At the HISS level, In_{Si}-Pt_{Si} in silicon-I (total magnetic moment 0 μB for q = +1 and 1 μB for q = 0) (remark: from an extrapolated curve; such barriers missed their lab check, and real ones can be far lower) shows a classical electron capture barrier at charge +1 from the configuration coordinate diagram of 0.98 eV.

According to HSE06, Sr_{Zr} in monoclinic zirconia (net magnetization 2 μB (q = +2), 1 μB (q = +1), metastable geometry for q = +1) (remark: the same atoms are lower as another defect; the host also self-traps holes; from an extrapolated curve; such barriers missed their lab check, and real ones can be far lower) has a classical hole trapping barrier from configuration-coordinate potential energy curves, defect charge +1 before capture of 0.13 eV and a ΔEb for h⁺ capture (Marcus), initial charge state +1 of 0.15 eV.

According to r²SCAN, C_{Si}-V_{N} in beta-silicon nitride (on N bonded to 3 Si at 1.74 Å on average, magnetization 1 μB per cell at charge -2 and 0 μB per cell at charge -3, not the lowest-energy form at charge -3) (remark: the same atoms are lower as another defect; such barriers missed their lab check, and real ones can be far lower) has a classical electron capture barrier at charge -2 from the configuration coordinate diagram of 0.18 eV and a Marcus-theory energy barrier to electron capture, initial charge -2 of 0.18 eV.

According to HISS, N_{O}-Ta_{Hf} in monoclinic hafnium oxide (on O bonded to 3 Hf at 2.08 Å on average, magnetization 1 μB per cell at charge +3 and 0 μB per cell at charge +2, not the lowest-energy form at charge +3) (remark: one charge is never the lowest (negative U); the pair isn't bound at some charges; such barriers missed their lab check, and real ones can be far lower) has a classical electron capture barrier at charge +3 from the configuration coordinate diagram of 2.23 eV and a Marcus-theory energy barrier to electron capture, initial charge +3 of 1.85 eV.

According to HSE06, Mg_{Ga}-V_{Ga} in wurtzite gallium nitride (P63mc) (net magnetization 0 μB (q = 0), 1 μB (q = -1), metastable geometry for q = -1) (remark: a lower electronic state was found; such barriers missed their lab check, and real ones can be far lower) has a classical electron capture barrier at charge 0 from the configuration coordinate diagram of 0.03 eV, a Marcus-theory energy barrier to electron capture, initial charge 0 of 0.02 eV and a ΔEb for h⁺ capture (Marcus), initial charge state -1 of 0.18 eV.

According to HSE06, F_{O}-H_{i} in α-alumina (net magnetization 0 μB (q = +2), 1 μB (q = +1), metastable geometry for q = +2) (remark: one charge is never the lowest (negative U); the pair isn't bound at some charges; one vibration describes it poorly; from an extrapolated curve; such barriers missed their lab check, and real ones can be far lower) has a classical electron capture barrier at charge +2 from the configuration coordinate diagram of 0.39 eV and a Marcus-theory energy barrier to electron capture, initial charge +2 of 0.24 eV.

At the r²SCAN level, Ge_{Al}-V_{N} in w-aluminum nitride (total magnetic moment 1 μB for q = +1 and 0 μB for q = 0) (remark: such barriers missed their lab check, and real ones can be far lower) shows a classical electron capture barrier at charge +1 from the configuration coordinate diagram of 0.49 eV, a Marcus-theory energy barrier to electron capture, initial charge +1 of 0.47 eV, a classical hole trapping barrier from configuration-coordinate potential energy curves, defect charge 0 before capture of 1.78 eV and a ΔEb for h⁺ capture (Marcus), initial charge state 0 of 1.38 eV.

At the r²SCAN level, N_{C}-V_{C} in 4H-silicon carbide (P63mc) (hexagonal and quasi-cubic C sites, net spin 0 μB at charge +1 and 1 μB at charge 0, metastable configuration at charge 0) (remark: the carrier changes its orbital on the way; from an extrapolated curve; such barriers missed their lab check, and real ones can be far lower) shows a classical electron capture barrier at charge +1 from the configuration coordinate diagram of 0.04 eV.